* Mo3O5 in Pmmm: r2SCAN+U magnetic moment 0.00 μ_B/atom